Relaxed structures from a DFT study of N on O's site near the interface of amorphous HfO2 on amorphous InGaZn4O7

They can include metastable forms and reference structures, such as a clean host or a free molecule. Learned potentials proposed many of the starting structures, and made any amorphous part.

A periodic cell (Ga22Hf80In22NO313Zn88, charge +3), relaxed in HSE06:
526
Lattice="11 11 0 -11 11 0 0 0 26.5684" pbc="T T T"
O -6.623 8.617 0.078
O 4.311 8.739 0.505
O 2.975 6.579 0.591
O 0.184 7.251 0.58
O 2.934 17.475 0.624
O -0.064 18.152 0.59
In 1.413 2.505 0.824
Zn 2.051 8.305 0.879
O -4.228 8.951 0.864
O -1.302 9.487 0.856
In 1.512 13.513 0.857
O 6.471 8.564 0.959
Zn 0.073 10.874 0.987
O -1.507 20.479 0.952
Zn -0.044 21.8 0.999
Zn -3.68 7.088 1.077
O -9.216 9.998 1.226
Zn -3.504 17.804 1.163
O -4.86 5.55 1.31
Zn -8.199 8.389 1.323
O -4.797 16.374 1.336
O 1.333 4.487 1.378
Zn -5.07 12.734 1.368
Zn 5.866 12.865 1.444
O 1.304 15.475 1.445
N 5.191 8.204 1.482
O 1.765 10.038 1.464
O -5.871 10.945 1.476
O 5.304 11.02 1.452
In -3.041 10.484 1.564
In 7.652 10.366 1.67
Zn 4.497 6.17 1.809
Zn 4.373 17.012 1.935
O -0.203 1.575 2.008
Zn 3.403 10.948 2
O -0.133 12.616 1.997
Zn -7.74 11.044 2.053
Zn -0.872 7.927 2.176
Zn -0.858 18.933 2.234
O -3.165 12.395 2.298
Zn -5.494 9.157 2.433
O 7.719 12.345 2.358
O -8.439 12.831 2.435
O 2.677 12.772 2.442
O -5.588 14.095 2.619
O 5.343 14.289 2.581
O -2.158 4.057 2.692
Zn -4.118 4.399 2.709
Ga -1.777 2.287 2.771
O -2.578 7.2 2.756
O -6.815 7.836 2.788
Ga -1.696 13.342 2.786
O -2.147 15.088 2.778
Zn -4.126 15.283 2.804
O -2.57 18.202 2.816
Zn 1.493 5.228 3.086
Zn 1.447 16.171 3.2
O 3.471 5.624 3.42
Zn 5.258 8.82 3.387
O -3.988 9.925 3.547
O 3.427 16.449 3.619
Zn 0.945 1.865 3.693
O 0.085 6.453 3.656
O 6.968 9.834 3.651
Zn 1.011 12.77 3.676
In -7.283 14.149 3.658
In 3.696 14.209 3.718
O 0.102 17.475 3.697
O -0.769 9.138 3.904
O 4.038 10.361 3.913
O -7.065 10.597 3.933
O -0.706 20.139 3.96
In -1.979 5.659 4.11
In -2.018 16.695 4.18
O 1.756 3.59 4.322
Zn 5.789 11.307 4.324
O 2.164 8.265 4.45
Zn -2.842 8.64 4.415
Zn -5.266 11.227 4.358
O 1.713 14.484 4.385
O -1.044 1.847 4.501
O -1.018 12.824 4.503
Ga 3.678 18.116 4.495
O -3.93 4.851 4.637
Zn 8.295 8.753 4.621
O 2.207 19.339 4.633
Ga 0.361 7.919 4.742
Zn -0.898 10.904 4.713
O -4.005 15.953 4.681
Ga 3.367 6.815 4.841
Zn 10.2 10.92 4.755
Ga 0.431 18.896 4.81
O 4.991 7.665 5.019
O 1.308 11.245 5.048
O 4.996 13.029 5
Ga 2.707 9.944 5.092
O -9.718 11.319 5.094
O -6.051 13.1 5.074
Ga -8.25 10.044 5.159
Zn 6.347 14.332 5.501
Zn -4.713 14.414 5.519
O -2.722 7.162 5.648
O -5.941 7.389 5.658
O -2.727 18.182 5.74
Zn 0.98 4.616 5.82
O -0.99 4.919 5.853
Zn 1.023 15.612 5.896
O -0.977 15.901 5.857
Zn -1.472 3.017 6.096
Zn -4.498 6.12 6.087
O 8.888 10.327 6.084
O -2.107 10.373 6.116
Zn -1.442 14.007 6.1
O 2.417 5.965 6.209
O -4.986 10.849 6.333
O 5.985 10.789 6.326
Zn -4.492 17.253 6.259
O 2.271 16.991 6.399
O 0.108 7.882 6.558
Zn 5.237 8.941 6.595
Ga 1.201 12.295 6.613
O 0.051 18.887 6.598
Ga 1.177 1.325 6.665
Zn -5.641 8.981 6.745
O 7.748 13.338 6.712
O -3.252 13.396 6.72
O 3.246 9.417 6.801
Zn -6.354 12.256 6.776
Zn 4.692 12.276 6.768
O 0.46 2.978 6.891
O -7.613 9.624 6.856
Ga 7.662 11.428 6.916
Ga -3.324 11.486 6.924
O 0.478 13.936 6.907
O 5.339 15.463 6.89
O -5.629 15.589 6.939
In -1.572 6.544 7.317
O 2.87 12.052 7.346
In -1.491 17.479 7.326
Zn -0.812 9.551 7.377
Zn -0.802 20.513 7.412
O -8.177 12.156 7.452
Zn 3.678 16.235 7.496
Zn 3.681 5.19 7.598
O 0.05 0.293 7.693
Zn 1.816 7.584 7.662
O 0.117 11.277 7.691
Zn 1.845 18.459 7.693
O 5.929 7.619 7.832
O -3.388 5.502 7.976
O -3.205 16.352 8.031
O -4.667 8.322 8.346
Ga 2.685 10.416 8.428
In -4.376 14.594 8.409
In 6.543 14.642 8.446
Ga -8.322 10.427 8.461
O -5.766 13.011 8.495
O 5.265 12.954 8.511
Zn 0.609 3.865 8.701
O -0.287 5.591 8.7
O -1.611 8.364 8.735
O 7.657 11.14 8.718
O -3.317 11.242 8.736
Zn 0.699 14.862 8.7
O -0.182 16.602 8.722
O 3.264 6.789 8.762
O 1.418 9.119 8.837
O -1.613 19.357 8.8
O 1.44 20.07 8.786
O 2.573 4.09 8.942
O 2.658 15.09 8.923
O 3.476 17.867 8.895
Zn -7.701 13.304 9.219
Zn 3.363 13.307 9.231
Zn 4.546 8.184 9.285
Ga 0.222 0.897 9.432
Ga 0.297 11.905 9.427
Zn -6.367 8.33 9.462
O 4.239 10.13 9.494
In -4.19 17.418 9.489
In -4.247 6.441 9.616
O -6.81 10.233 9.607
Zn 5.785 11.402 9.577
Zn -5.255 11.518 9.602
O -0.335 2.567 9.804
In -3.308 9.329 9.793
O -8.99 11.705 9.845
O 2.11 11.74 9.793
O -0.235 13.58 9.807
In 7.962 9.425 9.973
O -5.644 15.944 10.032
O 5.37 15.873 10.029
In -0.087 8.956 10.306
Ga -0.692 5.942 10.44
O 10.075 10.845 10.367
O -0.867 10.894 10.371
Zn -2.745 12.335 10.433
O -3.648 14.106 10.404
O 7.395 14.145 10.404
Ga -0.665 16.92 10.447
In 0.067 19.953 10.388
In 3.292 5.498 10.459
O 6.278 8.154 10.509
Zn 8.27 12.407 10.483
In 3.315 16.475 10.473
O -4.924 7.975 10.846
O -2.522 17.131 10.84
O -2.537 6.128 10.861
O -6.953 13.099 11.046
O 0.529 7.152 11.062
O -4.099 10.971 11.083
O 6.991 11.023 11.124
O 4.108 13.054 11.065
O 0.612 18.087 11.06
Zn 5.595 14.332 11.383
Zn -5.448 14.372 11.352
O 3.809 7.275 11.513
O -2.059 8.885 11.474
In -7.659 10.971 11.539
In 3.383 10.965 11.515
Zn -2.532 4.295 11.639
Zn -2.553 15.268 11.588
O -1.879 19.858 11.624
O -0.516 4.577 11.687
O -0.56 15.554 11.698
Zn -0.202 2.652 11.767
Zn -0.204 13.626 11.764
O -9.395 9.762 11.922
O 1.625 9.869 11.943
Zn 2.116 8.013 12.098
O 2.317 15.581 12.09
O 3.757 17.868 12.101
O 2.397 4.698 12.168
Ga 5.331 8.04 12.213
Zn -1.556 10.641 12.236
Zn 2.114 18.916 12.211
Zn 9.529 10.679 12.307
O -1.91 12.613 12.272
O 9.13 12.63 12.323
Zn -8.246 13.687 12.417
Zn 2.777 13.654 12.415
O 4.826 9.759 12.504
Zn -2.617 18.333 12.537
Zn -2.653 7.398 12.55
Ga -5.799 7.936 12.568
O -6.282 9.714 12.577
Zn -4.629 10.782 12.937
O 1.034 1.837 12.97
Zn 6.409 10.851 12.983
O 1.044 12.844 12.983
Zn 0.565 5.516 13.085
Zn 0.543 16.453 13.09
O 6.524 7.085 13.239
O -5.862 15.015 13.179
O 5.176 15.013 13.173
O -4.412 7.042 13.416
O -7.268 11.912 13.455
O 3.797 11.903 13.47
O -2.823 15.118 13.515
O -2.779 4.138 13.557
Zn 3.507 16.109 13.619
O 1.502 7.178 13.719
Zn -9.894 10.872 13.734
Zn 1.069 10.888 13.698
Zn 3.481 4.975 13.812
O -4.464 12.617 13.776
O 6.603 12.656 13.818
Ga -2.743 13.292 13.828
O 1.403 18.115 13.803
O -1.371 6.68 13.862
O -0.779 9.991 13.867
Ga 8.327 13.318 13.9
Zn -4.503 16.136 13.885
O -1.401 17.656 13.886
O -0.74 21.006 13.941
Zn -4.485 5.1 13.973
Zn -0.183 8.156 14.308
O -3.832 9.607 14.294
O 7.192 9.613 14.299
O 2.928 3.137 14.428
O 2.988 14.18 14.408
Zn -0.231 19.136 14.357
O -0.055 4.301 14.635
Zn -6.898 10.237 14.617
Zn 4.091 10.267 14.632
O -0.084 15.268 14.649
O -6.465 8.194 14.738
Hf -6.191 13.203 14.699
Hf 4.842 13.244 14.694
O 4.515 8.264 14.798
O -8.788 9.704 14.897
O 2.184 9.767 14.932
Hf 1.086 2.672 15.005
Hf 1.151 13.712 14.987
O -1.73 12.539 15.16
O 9.393 12.59 15.208
Hf -1.734 16.272 15.35
Hf -1.695 5.298 15.357
Hf 2.601 7.742 15.43
Hf -2.246 10.343 15.369
Hf 8.775 10.333 15.406
O 3.12 16.75 15.434
Hf 2.591 18.705 15.443
O 3.068 5.765 15.512
Hf -4.481 7.86 15.531
Hf 6.496 7.903 15.477
O -3.76 16.942 15.515
O -3.712 5.917 15.611
O -9.985 11.833 15.613
O 0.956 11.899 15.628
O -6.212 11.667 16.023
O 4.8 11.71 16.039
O -5.958 14.756 16.046
O 5.131 14.782 16.043
O 0.652 7.933 16.137
O -2.509 8.355 16.102
O -2.504 19.363 16.105
O -2.777 3.793 16.237
O -2.845 14.792 16.214
O 0.659 18.963 16.187
O 7.572 11.502 16.539
O -0.732 10.009 16.608
O -3.438 11.444 16.584
O -0.741 21.012 16.672
O 1.79 3.3 16.816
O 1.838 14.334 16.812
Hf -9.67 10.261 16.893
Hf 1.318 10.3 16.878
O -5.607 6.565 17.021
O 5.399 6.566 17.019
O -5.109 9.093 17.034
O 5.927 9.105 17.02
Hf 3.401 15.634 17.112
O -1.193 17.042 17.128
Hf 3.354 4.606 17.177
O -1.166 6.04 17.155
O -8.083 8.77 17.202
O 2.908 8.763 17.221
Hf -2.268 13.092 17.192
Hf 8.757 13.102 17.232
Hf -4.438 15.723 17.344
Hf -4.395 4.734 17.37
Hf -0.899 8.06 17.445
Hf -0.903 19.044 17.479
Hf -5.14 11.057 17.687
Hf 5.879 11.076 17.664
O -0.766 14.521 18.027
O -0.749 3.517 18.093
O -9.051 11.689 18.109
O 1.94 11.721 18.096
Hf -6.516 7.925 18.195
Hf 4.506 7.932 18.179
O -0.841 1.044 18.313
O -0.875 12.044 18.299
O -3.776 13.813 18.3
O 7.261 13.88 18.332
O 2.971 17.224 18.304
O 3.001 6.222 18.368
Hf 0.909 2.29 18.533
Hf 0.896 13.32 18.504
O -6.119 15.241 18.51
O 4.891 15.267 18.498
O 0.331 9.397 18.64
O -3.34 16.759 18.709
O 0.336 20.399 18.674
O -3.315 5.825 18.759
O -2.237 8.658 18.922
O -2.242 19.664 18.948
O -6.282 9.873 18.978
O 4.745 9.89 18.952
O 7.505 11.288 19.006
O -3.536 11.23 19.052
O 2.326 3.796 19.203
Hf -1.449 5.104 19.197
O -5.923 12.473 19.23
O 5.113 12.496 19.216
O 2.31 14.797 19.219
Hf -1.484 16.082 19.17
O 0.337 6.874 19.384
O 0.296 17.871 19.358
Hf -1.645 10.603 19.562
Hf 9.368 10.614 19.572
O -5.366 7.417 19.844
O 5.652 7.453 19.862
Hf 1.874 5.684 20.089
Hf -6.821 14.199 20.096
Hf 4.182 14.237 20.079
Hf 1.849 16.684 20.055
Hf -3.336 7.673 20.283
Hf 7.661 7.731 20.342
Hf -3.812 12.958 20.295
Hf 7.198 12.992 20.294
O -2.366 3.641 20.409
Hf 1.062 8.752 20.369
O -2.368 14.6 20.352
Hf 1.04 19.748 20.397
O 0.627 1.984 20.54
Hf 4.342 10.974 20.531
O 0.604 12.997 20.514
O -8.621 10.279 20.634
O 2.394 10.3 20.562
Hf -6.662 10.95 20.573
O 2.747 18.564 20.614
O -0.053 4.674 20.746
O 2.756 7.564 20.664
O -0.09 15.668 20.724
O 8.965 12.125 20.844
O -1.997 6.403 20.921
O -2.036 12.098 20.858
O -2.057 17.385 20.922
O -0.125 10.325 21.05
O 3.316 12.668 21.147
O -5.108 14.401 21.099
O 5.89 14.402 21.116
O -0.152 21.324 21.08
O 3.562 4.966 21.21
O -7.684 12.643 21.207
O 3.565 16.005 21.179
O -2.632 9.496 21.308
O 8.316 9.52 21.315
O -4.858 11.506 21.439
O 6.161 11.504 21.421
Hf -0.996 2.72 21.568
Hf -1.022 13.719 21.561
Hf -6.313 7.379 21.672
Hf 4.681 7.398 21.683
Hf 1.573 11.718 21.804
O -6.285 9.425 21.908
O 4.71 9.459 21.882
Hf -9.44 11.693 21.87
O -0.04 7.97 22.106
O -0.114 18.978 22.107
O -4.275 7.966 22.157
O 6.682 7.995 22.235
O 1.374 16.951 22.299
Hf -0.758 5.87 22.425
O 1.412 5.949 22.357
Hf -0.781 16.871 22.419
O -5.267 5.887 22.665
O 5.696 5.886 22.703
Hf -4.394 10.023 22.701
Hf 6.566 10.064 22.698
O -3.151 13.532 22.665
O 7.832 13.505 22.71
Hf -1.112 9.864 22.841
Hf 9.881 9.879 22.897
O -0.2 1.142 22.954
O 1.728 3.246 22.966
O 1.608 9.729 23.004
O -0.142 12.147 22.963
O 1.737 14.28 22.987
Hf -4.48 15.054 22.95
Hf 6.548 15.072 22.957
Hf 2.96 4.656 23.142
O -9.478 9.722 23.079
Hf 2.944 15.717 23.12
O -0.71 3.926 23.194
O -0.724 14.937 23.187
O -2.713 5.497 23.408
O 3.564 7.377 23.376
O -2.753 16.501 23.431
O 3.531 18.266 23.351
Hf 1.538 7.723 23.487
O 8.252 10.905 23.546
Hf 1.493 18.7 23.488
O -2.713 10.874 23.571
O -6.387 14.456 23.617
O 4.617 14.509 23.627
O 2.432 11.993 23.727
O -2.146 8.274 23.831
O -8.71 11.976 23.833
O -2.283 19.345 23.892
Hf -3.881 7.07 24.093
Hf -3.909 18.044 24.128
O 5.694 11.535 24.24
O -5.285 11.582 24.23
Hf 0.518 2.459 24.477
O -4.919 8.883 24.484
Hf 0.496 13.531 24.485
O -0.087 17.746 24.503
O 0.026 6.733 24.568
Hf -3.261 12.505 24.634
O 5.72 8.725 24.669
Hf 7.756 12.508 24.654
O 2.565 5.753 24.846
O -0.183 9.652 24.754
Hf -6.98 12.866 24.834
Hf 4.017 12.952 24.828
O 2.416 16.685 24.845
O -0.286 20.7 24.832
Zn -1.879 4.158 24.876
Hf 1.804 10.514 24.94
O -3.854 14.564 24.941
Zn -1.902 15.16 24.884
O 7.178 14.59 24.958
O -1.488 2.103 25.13
Hf -9.205 10.417 25.101
O -1.488 13.127 25.098
O -5.394 6.136 25.259
O 5.584 6.077 25.33
O 2.262 8.524 25.33
O 2.115 19.385 25.296
Hf -7.105 7.149 25.444
Hf 4.035 7.269 25.413
O 2.367 2.941 25.575
O 2.394 13.926 25.593
O -0.033 4.129 25.704
Hf -1.151 8.105 25.652
O -7.349 11.022 25.745
O -0.048 15.146 25.727
Hf -1.2 19.109 25.692
O 3.613 11.085 25.809
O -2.753 6.933 25.92
O -2.814 17.929 25.937
Hf -5.448 10.183 26.021
Hf 5.492 10.305 26.014
O 0.786 11.946 25.999
O 0.751 0.921 26.057
Zn 5.92 15.416 26.246
Hf 1.136 5.619 26.296
O 7.309 11.176 26.261
O -3.742 11.409 26.323
O 5.154 13.585 26.334
Zn -5.12 15.319 26.266
O -5.939 13.555 26.369
Hf 1.058 16.672 26.396
